| formula | symmetry | system | method | remark | formation enthalpy [eV] |
|---|---|---|---|---|---|
| orthorhombic Ti2TaNbAl12 | No. 47 | neutral aluminum vacancy (V_Al) (site 1 of 6), 32-site supercell, all Δμ = 0 relative to the elemental phases | rSCAN | doubtful: it includes the strain energy of another functional's geometry | 2.52 |
| Ge3SiO8 | P2/m | neutral Ge vacancy (site 2 of 2), 48-atom cell, from the pure elements | GGA-PBE | - | 11.05 |
| MgZn4O5 | R-3m | neutral Mg vacancy, 40-atom cell, from the pure elements | AM05 | doubtful: it includes the strain energy of another functional's geometry | 7.37 |
| ScVB4 | Pmmm | neutral B vacancy (site 1 of 2), 24-atom cell, from the pure elements | PET-MAD-S 1.6 (machine-learned potential) | - | 2.85 |
| Ga2AlP2Sb | Imm2 | neutral P interstitial, under -2.25% of biaxial strain in the (001) plane ({001} on the underlying tetragonal axes), 30-atom cell, from the pure elements | PW91 | doubtful: it includes the strain energy of another functional's geometry | 2.98 |
| chalcopyrite CuGaS2 | - | neutral hydrogen at an interstitial site (H_i), 32-site supercell, all Δμ = 0 relative to the elemental phases | vdW-DF-C09 | doubtful: it includes the strain energy of another functional's geometry | 1.50 |
| fluorite-type CoSi2 | No. 225 | neutral cobalt-on-silicon antisite (Co_Si), 24-atom supercell, Si-rich conditions | PET-OMat-S (machine-learned potential) | - | 2.17 |
| Ti2NbTa2C5 | C2/m | neutral C vacancy (next to 1 Nb, 2 Ta and 3 Ti), 30-atom cell, from the pure elements | GGA-PBE | - | 0.40 |
| Ga13C2 | R-3m | neutral H interstitial, 30-atom cell, Ga-rich | GGA-PBEsol | doubtful: a reported test of magnetic order or of stability may not show what is said of it | 0.02 |
| wadsleyite (Mg2SiO4) | No. 74 | neutral lithium at an interstitial site (Li_i), 28-site supercell, all Δμ = 0 relative to the elemental phases | GGA-PBE | doubtful: it includes the strain energy of another functional's geometry | 2.78 |
| cubic Mo6InAs | No. 200 | neutral hydrogen at an interstitial site (H_i), 32-site supercell, all Δμ = 0 relative to the elemental phases | GGA-PBE | - | 0.65 |
| trigonal Ga2CS | No. 156 | neutral gallium vacancy (V_Ga) (4-fold site), biaxially strained by +2% in the (0001) plane (ordered-cell indices), supercell of 36 atoms, chemical potentials of the pure elements | rSCAN | doubtful: it includes the strain energy of another functional's geometry | 3.23 |
| CSi5 | P-6m2 | neutral Si vacancy (site 4 of 5), 36-atom cell, C-rich | r²SCAN | - | 2.43 |
| trigonal SnSi3CGe3 | No. 156 | neutral carbon-on-silicon antisite (C_Si) (site 1 of 3), 32-site supercell, all Δμ = 0 relative to the elemental phases | PET-OMAD-S (machine-learned potential) | - | 1.93 |
| Ti2Ag | I4/mmm | neutral Ag vacancy, 27-atom cell, Ag-rich | GGA-PBE | - | 1.37 |
| zinc-blende ZnTe | - | neutral oxygen at an interstitial site (O_i), 32-site supercell, all Δμ = 0 relative to the elemental phases | SevenNet-l3i5 (machine-learned potential) | - | -0.20 |
| rhombohedral AgSbTe2 | No. 166 | neutral tellurium vacancy (V_Te), 28-site supercell, all Δμ = 0 relative to the elemental phases | MACE-MPA-0 (machine-learned potential) | - | 1.32 |
| monoclinic Cd4ZnS2Te3 | No. 8 | neutral sulfur-on-tellurium antisite (S_Te) (next to 3 Cd and 1 Zn), 30-site supercell, all Δμ = 0 relative to the elemental phases | GGA-PBE | - | -0.56 |
| Al3Ga3As4Bi2 | Cm | neutral As interstitial, 48-atom cell, from the pure elements | PBEsol+D3(BJ) | doubtful: it includes the strain energy of another functional's geometry | 1.48 |
| rhombohedral RbBe2BO3F2 | No. 155 | neutral boron vacancy (V_B), 36-site supercell, all Δμ = 0 relative to the elemental phases | PW91 | doubtful: it includes the strain energy of another functional's geometry | 11.56 |
| body-centered cubic Nb | - | neutral boron at an interstitial site (B_i), 32-site supercell, all Δμ = 0 relative to the elemental phases | PET-MAD-S 1.6 (machine-learned potential) | - | 0.01 |
| tetragonal CuFeSe2 | No. 111 | neutral iron-on-copper antisite (Fe_Cu) (10-fold site), 32-site supercell, all Δμ = 0 relative to the elemental phases | PET-OMat-S (machine-learned potential) | - | -0.44 |
| rhombohedral Ti4C3N | No. 166 | neutral nitrogen vacancy (V_N), 32-site supercell, all Δμ = 0 relative to the elemental phases | MACE-MPA-0 (machine-learned potential) | - | 2.67 |
| monoclinic TiNbAl6 | No. 12 | neutral titanium-on-aluminum antisite (Ti_Al) (next to 8 Al, 3 Nb and 1 Ti), 24-site supercell, all Δμ = 0 relative to the elemental phases | GGA-PBEsol | - | 0.90 |